{"compound": "Mg6Ni2Ga", "space_group": "Immm, no. 71", "method": "r2SCAN meta-GGA", "permittivity at 633 nm (ε1)": -12, "permittivity at 633 nm (ε2)": 23}
{"compound": "HfNbO4", "space_group": "P21/c, no. 14", "method": "r2SCAN meta-GGA", "largest spin moment within a sphere [μB]": 0.46, "best other order less best altermagnet [meV per magnetic atom]": -19}
{"compound": "KPdRhF6", "space_group": "Imma, no. 74", "method": "r2SCAN meta-GGA", "energy of formation [eV/atom]": -1.96}
{"compound": "PdSe2I6", "space_group": "P-1, no. 2", "method": "r²SCAN+rVV10", "electrons per atom (filled shells, Pd 4d)": 9.1, "band centre from the valence band top (filled shells, Pd 4d) [eV]": -2.43, "electrons per atom (filled shells, Se 4p)": 4.0, "band centre from the valence band top (filled shells, Se 4p) [eV]": -3.75, "electrons per atom (filled shells, I 5p)": 5.1, "band centre from the valence band top (filled shells, I 5p) [eV]": -2.10}
{"compound": "Mg2Ni3Zn", "space_group": "R-3m, no. 166", "method": "r2SCAN meta-GGA", "elastic constant (C11) [GPa]": 189, "elastic constant (C12) [GPa]": 90.4, "elastic constant (C13) [GPa]": 83.7, "elastic constant (C33) [GPa]": 208, "elastic constant (C44) [GPa]": 56.1, "elastic constant (C14) [GPa]": 12.3}
{"compound": "Ca3Ga2GeSi", "space_group": "Imm2, no. 44", "method": "r2SCAN meta-GGA", "elastic constant (C44) [GPa]": 29.0, "elastic constant (C55) [GPa]": 42.9, "elastic constant (C66) [GPa]": 40.6}
{"compound": "La2Pd4CuGe3", "space_group": "P-4m2", "method": "r2SCAN meta-GGA", "states at the Fermi level [per eV per atom]": 0.52}
{"compound": "Ra2ScNpO6", "space_group": "Fm-3m, no. 225", "method": "r²SCAN+U", "nearest neighbours (Sc–O) [Å]": 2.14, "nearest neighbours (Np–O) [Å]": 2.15, "nearest neighbours (Ra–O) [Å]": 3.03}
{"compound": "Sc6HfZr5", "space_group": "C2/m, no. 12", "method": "r2SCAN meta-GGA", "volume [Å³/atom]": 23.7}
{"compound": "BaCu2Zn5", "space_group": "Immm", "method": "r2SCAN meta-GGA", "interband ε2 (0.5 eV)": 100, "interband ε2 (0.75 eV)": 58, "interband ε2 (1 eV)": 46, "interband ε2 (1.25 eV)": 37, "interband ε2 (1.5 eV)": 27, "interband ε2 (2 eV)": 14}
{"compound": "SrUI6", "space_group": "C2/c", "method": "r²SCAN+rVV10", "site moments (U) [μB]": 2.04}
{"compound": "Sc6GaS4", "space_group": "Cmcm, no. 63", "method": "r2SCAN meta-GGA", "plasma frequency [eV]": 2.38, "rms Fermi velocity [×10⁵ m/s]": 2.78, "resistivity times mean free path [×10⁻¹⁶ Ω m²]": 26.5, "lowest plasma frequency [eV]": 1.91, "highest plasma frequency [eV]": 2.65, "resistivity times mean free path along best axis [×10⁻¹⁶ Ω m²]": 22.3}